Calculated properties

TiAlMo5 (space group Fmm2) / r²SCAN (remark: doubtful: the k-mesh, or the interpolation on it, may be too coarse) / lattice constant a: 3.178 Å / b-axis lattice constant: 4.467 Å
MgCdZn4Se6 (space group Cm) / HSE06 / density: 4.904 g/cm³ / average distance from each atom to its closest neighbor: 2.495 Å / lattice constant a: 7.125 Å / b-axis lattice constant: 12.35 Å / unit-cell edge length c: 6.713 Å / ∠(a, c) of the conventional cell: 90.03 degrees
Cs2WF5 (space group P4/mmm) / r²SCAN (remark: doubtful: a missing or small moment may come from starting with too little spin, or none) / lattice constant a: 6.527 Å / average W-site bond length (6 nearest neighbors): 2.054 Å
Cs3FeO4 (space group I4/mmm) / MACE-MPA-0 (machine-learned potential) / bulk elastic modulus: 26 GPa